DFT results

## surface step SiH2I2* → SiHI2* + H* on the Ni termination of δ-Ni2Si(100) (cell axes b < a < c) covered beforehand with 5.7 CO per nm², 1.05 nm² cell
optB88-vdW//rev-vdW-DF2 results
remark: the same calculation in rev-vdW-DF2 missed its lab check on clean surfaces' barriers; the layer rearranges into a higher form than its reference, and a lower one may exist; it may split as it lands; no saddle was found on the path
maximum energy along the proposed reaction path, relative to the adsorbed reactant: 0.00 eV

## IrCl(CO)3 adsorbed on Si-terminated IrSi(011) (axes b < a < c) precovered with 7.6 Si per nm², 1.57 nm² cell
rev-vdW-DF2 results
remark: an adsorbed state may be short-lived; it may split as it lands
r(Ir–Cl) within the adsorbate: 2.46 Å